GaAl2N3 (P6_3mc, no. 186) by DFT (PBEsol) → lowest q = 0 optical phonon frequency ν_opt (minus sign if imaginary) 87.91 cm^-1, Tr(κL)/3 at 300 K 149.8 W/m·K, lattice thermal conductivity κ⊥ (normal to c) at 300 K 180.7 W/m·K, c-axis κ_lat at 300 K 87.82 W/m·K, mean κ_lat of the monoisotopic crystal at T = 300 K 156.9 W/m·K
HRhO2 (Pmn21) by DFT (LDA) → E_f -1.09 eV per atom
YCo2Ge2 (Fmmm, no. 69) by DFT (LDA) → cell volume per atom 15.0 Å³/atom
SrCa2O3 (Immm, no. 71) by DFT (PBEsol) → bulk modulus B0 88 GPa
Sc2TiB6 (P6/mmm, no. 191) by hybrid DFT (HSE06) (remark: doubtful: it includes the strain energy of another functional's geometry) → E_f -0.98 eV per atom
Ga3AlN3As (Pm), -1.2% biaxial strain in the (001) plane by DFT (PBEsol) → electronic DOS in a window of about ±0.2 eV centered on the Fermi energy 0.068 states/eV per atom, E(ε) − E(0) 3.235 meV atom⁻¹, mean in-plane normal stress in the tension-positive convention -3.188 GPa
RuPtO4 (Cmmm, no. 65), at 4 GPa by optPBE-vdW (remark: without LO-TO splitting) → highest Γ-point phonon frequency 714 cm^-1
GaAl3PNAs2 (Cm) by HSE12 → cell volume per atom 18.4 Å³/atom
Hf3TiMo2Pt2 (I4mm) by DFT (r2SCAN) → E_f -0.66 eV per atom
Cu2CdSiO3Se (Cm, no. 8) by r2SCAN+rVV10 → computed bandgap energy 0.00 eV
Sn3C5 (P-43m) by hybrid DFT (HSE06) → lowest q = 0 optical phonon frequency ν_opt (minus sign if imaginary) 154.6 cm^-1
GeSi5C5Sn (P3m1, no. 156), -0.8% biaxial strain in the (0001) plane by DFT (r2SCAN) → electronic DOS in a window of about ±0.4 eV centered on the Fermi energy 0.106 states/eV per atom, E(ε) − E(0) 2.077 meV atom⁻¹, mean in-plane normal stress in the tension-positive convention -3.234 GPa
YCu3As2 (P-3m1), on the lattice of YCu3P2 by DFT (PBEsol) → electronic DOS in a window of about ±0.2 eV centered on the Fermi energy 0.091 states/eV per atom
GaB3N4 (P-43m, no. 215) by RPA@r2SCAN → E_f -0.79 eV per atom
Sr3MgGe2 (Pn-3m, no. 224) by DFT (r2SCAN) → cell volume per atom 34.1 Å³/atom
SrRuO4F (C2/m, no. 12) by DFT (r2SCAN) → lowest q = 0 optical phonon frequency ν_opt (minus sign if imaginary) 23.64 cm^-1
Ti2Nb2SeS (Imma, no. 74), +2.25% shear strain between [010] and [001] by BEEF-vdW → electronic DOS in a window of about ±0.4 eV centered on the Fermi energy 0.668 states/eV per atom, E(ε) − E(0) 0.590 meV atom⁻¹, shear stress component 0.443 GPa
Zr8Sn3Ge (P422, no. 89) by hybrid DFT (HSE06) → C33 229.1 GPa, C44 95.88 GPa, Poisson's ratio νH in the Hill approximation 0.217, longitudinal sound velocity vl (polycrystalline) 5.490 km/s, speed of sound (shear waves, polycrystal) 3.300 km/s, Debye temperature from elastic constants 387.6 K
CsH2I (Pmmn, no. 59) by PET-OMAD-S (machine-learned potential) → cell volume per atom 29.3 Å³/atom
Ni4SnSiO8 (F-43m, no. 216) by MACE-MPA-0 (machine-learned potential) → Voigt–Reuss–Hill shear modulus 71.29 GPa, Young's modulus E in the Hill approximation 189.1 GPa, largest normal-mode wavenumber at the simulation cell's Brillouin-zone center 734.6 cm^-1, enthalpy of mixing ΔH_mix from the Fd-3m end members Ni2SiO4 and Ni2SnO4 25.32 meV atom⁻¹, Poisson's ratio νH in the Hill approximation 0.326, longitudinal sound velocity vl (polycrystalline) 6.971 km/s
Co4N (Pm-3m) by mBEEF → cell volume per atom 10.2 Å³/atom
Be2Cd3SSe4 (Imm2, no. 44) by DFT (PBEsol) → cell volume per atom 22.4 Å³/atom
Ti3MoCN (Imm2) by SOGGA → electronic DOS in a window of about ±0.2 eV centered on the Fermi energy 0.487 states/eV per atom
GdScO2 (R-3m) by DFT (r2SCAN) → E_f -3.08 eV per atom